HSE06 with spin–orbit coupling run on orthorhombic Sr3TeSe2 [Immm], p-type transport finished: Seebeck coefficient at 900 K (doping 1e+18 per cm³) = 615 μV/K, Seebeck coefficient at 900 K (doping 1e+19 per cm³) = 418 μV/K, Seebeck coefficient at 900 K (doping 1e+20 per cm³) = 235 μV/K, Seebeck coefficient at 900 K (doping 1e+21 per cm³) = 98 μV/K
r²SCAN run on tetragonal Be2GeSiP4 [I-4], at a temperature of 300 K finished: median free path (heat carriers) = 620 nm, median speed (heat carriers) = 4.1 km/s, median lifetime (heat carriers) = 120 ps
HSE06 with spin–orbit coupling run on In3AsSe3 [Pmn21] finished: undoped Seebeck coefficient (600 K) = -636 μV/K, undoped Seebeck coefficient (900 K) = -435 μV/K
r²SCAN run on cubic MgPdSn [F-43m] finished: resistivity at 300 K = 6.7 μΩ cm
HSE06 with spin–orbit coupling run on orthorhombic BiZnInS4 [Imma] finished: undoped Seebeck coefficient with scattering by density of states (900 K) = -654 μV/K
r2SCAN+U run on monoclinic Sr6CoRu2O12 [C2/m] finished: isochoric specific heat at 298 K = 0.442 J/(g K)
r2SCAN+rVV10 run on tetragonal Mg2Cd3Se5 [I-4m2] finished: mean on site force constant (Mg) = 97 N/m, mean on site force constant (Cd) = 91 N/m, mean on site force constant (Se) = 117 N/m
r²SCAN run on cubic HfTe3O8 [Ia-3] (remark: has imaginary modes) finished: electronic permittivity = 4.27, refractive index = 2.07, birefringence = 0.000, reflectance below the gap = 0.121, electronic polarisability = 22.8 Å³ per formula unit, highest polar longitudinal frequency = 817 cm-1
PBEsol with spin–orbit coupling run on orthorhombic NiIr2 [Immm] finished: highest phonon energy = 31 meV
r2SCAN with spin–orbit coupling run on half-Heusler TaFeSb, p-type transport (remark: The undoped crystal's own electrons and holes change the coefficient by 10 μV/K or more up to 10¹⁸ per cm³ at 900 K, and the second set's often at heavier doping and lower temperature too. Those values hang on the gap, and on giving electrons and holes the same relaxation time. HSE06 gives these bands a gap of 1.57 eV) finished: Seebeck coefficient at 600 K (doping 1e+18 per cm³) = 755 μV/K, Seebeck coefficient at 600 K (doping 1e+19 per cm³) = 557 μV/K, Seebeck coefficient at 600 K (doping 1e+20 per cm³) = 361 μV/K, Seebeck coefficient at 600 K (doping 1e+21 per cm³) = 181 μV/K
r²SCAN run on triclinic SrMoN3 [P1], at a temperature of 300 K finished: frequency below which heat is carried in 100 nm grains (50%) = 80 cm-1, frequency below which heat is carried in 100 nm grains (90%) = 188 cm-1
r2SCAN+rVV10 run on beta-GaSe [P63/mmc] finished: rms displacement along one axis at 0 K (Ga) = 0.045 Å, rms displacement along one axis at 0 K (Se) = 0.043 Å